Simulation summary

Within DFT-LDA, monoclinic magnesium cadmium calcium oxide MgCdCaO₃ in C2/m, #12 (remark: doubtful) is found to have a directionally averaged hole effective mass (harmonic mean) of 2.549 m0.
Within GGA-PBEsol, a two-dimensional structure of hexagonal tungsten sulfide WS₂ in P6₃/mmc, #194 (3 monolayers) is found to have an electron effective mass m* of 0.55 m0.
Within GGA-PBEsol, O-site P (P_O) (next to 2 Ti) in orthorhombic perovskite BaTiO₃ (1 in every 18 substituted) (remark: doubtful: it includes the strain energy of another functional's geometry) is found to have an energy of substitution of 7.41 eV.
Within MS2, a (111) film of Sc (about 8 Å thick) is found to have a near-Fermi-level density of states (DOS, window half-width ≈ 0.2 eV) of 1.984 states/eV per atom.
a (0 0 1)-oriented tetragonal ordered Hf₀.₂Zr₀.₈N surface in I4/m, #87 (slab thickness = 9.1 Å) was studied in PET-OMat-S (machine-learned potential), where its surface energy σ equals 1.16 J/m2.
monoclinic Hf₂ZrSTe₅ in Cm, #8 was studied in rev-vdW-DF2, where its near-Fermi-level density of states (DOS, window half-width ≈ 0.4 eV) equals 0.288 states/eV per atom.
A neutral Te vacancy (V_Te) (next to 3 W) in hexagonal tungsten tantalum telluride WTaTe₄ in P6̄m2, #187 (24 atoms per supercell, pure elements as reference) was studied in r2SCAN+rVV10 (remark: doubtful: it includes the strain energy of another functional's geometry), where its energy of formation equals 3.41 eV.
Within GGA-PBE, a (112̄0)-oriented trigonal ordered AlAs₀.₅Sb₀.₅ surface in P3m1, #156 (slab thickness = 8.4 Å) is found to have a CBM depth below vacuum of 3.64 eV.